Computed values

compound	space group	system	functional	remark	result
ordered Sc₂Se₁.₅S₀.₅Te	C2, monoclinic	-	HSE06	-	average nearest-neighbor distance at the 6-coordinate Sc site 2.743 Å
Nb1 O2	P6₃/mmc, hexagonal	-	r2SCAN+D3(BJ)	-	D(E) averaged from about 0.4 eV below to about 0.4 eV above E_F 0.659 states/eV per atom
Al1 Ba1 Mg1 Sn2	I-4m2, tetragonal	+2.25% shear strain between [001] and [100]	PET-MAD-S 1.6 (machine-learned potential)	-	E(ε) − E(0) 0.777 meV per atom; shear stress component 0.400 GPa
Al1 Cu1 Pd1 Rh1	F-43m, cubic	+1% biaxial strain in the (111) plane	PBEsol	without LO-TO splitting	highest phonon wavenumber at q = 0 (without LO–TO splitting) 298 cm^-1